Computed values

PET-MAD (a learned potential) run on oxygen on Ir(111) at +6% strain finished: O adsorption energy at 1/4 ML coverage = -3.44 eV, adsorption energy E_ads of the O added between 1/4 and 1/2 ML = -2.51 eV, differential O adsorption energy from 1/2 to 1 ML = -1.73 eV, O–surface stretching frequency at 1/4 ML = 384 cm⁻¹